Calculated properties

Task: estimate the PET-MAD-S 1.6 (machine-learned potential) result for ordered Hg0.5Zn0.5S [Pmn2_1, #31].
Answer: bulk modulus 63 GPa

Q: What does r2SCAN give for AuNi2Ta [Fmmm, #69]?
A: The bulk modulus is 228 GPa.